formula; symmetry; theory; remark; formation enthalpy [eV atom⁻¹]
Pb2SbNbO6; Pmm2; r2SCAN+rVV10; doubtful: it includes the strain energy of another functional's geometry; -1.8